Calculated properties

Q: What does DFT (PBE) give for a (110)-oriented PdNiGeSi surface (Pmm2, no. 25) (7.0 Å slab) (remark: doubtful: it includes the strain energy of another functional's geometry)?
A: The γ_surf is 0.82 J m⁻².

Task: estimate the r2SCAN meta-GGA result for a (001) film of PdSi (approximately 12 Å thick, with Ge on the outermost Si sites).
Answer: WF 4.57 eV

Task: estimate the HSE06@PBE result for a sheet of Bi2Te3 (R-3m, no. 166) (layer count 2).
Answer: conduction band minimum below the vacuum level 4.21 eV
In the lab, Bi2Te3 (R-3m) shows an electron affinity of 5.2 eV.

Q: What does SevenNet-0 (machine-learned potential) give for ordered SrCa2Sn0.5Ge0.5O (Cmmm, no. 65)?
A: The modulus of rigidity (Hill average) is 28.28 GPa, the Young's modulus E in the Hill approximation is 71.45 GPa, the ω_max(Γ) of the simulation cell is 328.6 cm⁻¹, the enthalpy of mixing ΔH_mix from the P4/mmm end members Sr6SnGeO2 and Ca6SnGeO2 is 8.173 meV/atom, the Poisson's ratio νH in the Hill approximation is 0.263 and the longitudinal wave velocity of the polycrystalline aggregate is 4.746 km/s.

Task: estimate the r2SCAN meta-GGA result for ZrTiNb (P-6m2).
Answer: length of lattice vector a 4.827 Å, c lattice constant 2.865 Å, crystal density 6.663 g/cm³, average nearest-neighbour interatomic distance 2.813 Å, average distance between Ti and its 11 nearest neighbours 2.990 Å and average distance between Nb and its 11 nearest neighbours 3.085 Å

Q: What does PBE0@PBE give for a sheet of Bi2InSbTe6 (remark: doubtful)?
A: The IP is 5.68 eV.

Q: What does HSE06 hybrid DFT give for a (11-20)-oriented BaAgAs surface (P63/mmc, no. 194) (9.1 Å slab)?
A: The IP is 3.63 eV.

Task: estimate the HSEsol result for HfO2 (P21212, no. 18).
Answer: calculated band gap 5.31 eV
As measured, HfO2 (monoclinic, P21/c) has a band gap of 5.8 eV.

Task: estimate the rSCAN result for a (100)-oriented Al2NP surface (P-4m2, no. 115) (16.0 Å slab).
Answer: IP 5.06 eV

Task: estimate the DFT (PBEsol) result for Sr2ZrPbO6 (Fm-3m, no. 225).
Answer: bulk elastic modulus 146 GPa

Task: estimate the DFT (PBE) result for bct C (I4/mmm).
Answer: calculated lowest direct band-gap energy E_dir 4.678 eV
In the lab, C (diamond, Fd-3m) shows a smallest direct gap of 7.2 eV (298 K).

Task: estimate the MACE-MPA-0 (machine-learned potential) result for iodine on the sulfur site (I_S) (next to 3 Re) in SnReS4 (P-6m2, no. 187) (substituted fraction x = 1/16) (remark: doubtful: it includes the strain energy of another functional's geometry).
Answer: substitutional energy 0.58 eV